First-principles data

Within DFT-PBEsol, a Ge2 Pt1 Ti1(010) slab (Pmc21, No. 26) (19.3 Å slab) is found to have an E_vac − EF of 4.9 eV.
a Cr1 P1 Pd1(10-10) slab (P-62m, No. 189) (16.4 Å slab) was studied in DFT-r2SCAN, where its E_vac − EF equals 4.4 eV.